Computed values

Pt5V3 (space group P4/mmm) by DFT-LDA -> density of electronic states g(E) within roughly 0.2 eV on either side of the Fermi level 0.802 states/eV per atom
Pb3SeTe4Zn2 (space group R3m) by HSE -> density of electronic states g(E) within roughly 0.2 eV on either side of the Fermi level 0.041 states/eV per atom
Cu2MgY (space group P63/mmc), at p = 10 GPa by MGGAC -> density of electronic states g(E) within roughly 0.2 eV on either side of the Fermi level 0.686 states/eV per atom
NiV (space group Pm-3m) by HSE -> density of electronic states g(E) within roughly 0.2 eV on either side of the Fermi level 0.388 states/eV per atom, spin polarization near EF 95.05 %, maximum site-projected spin moment 1.799 μ_B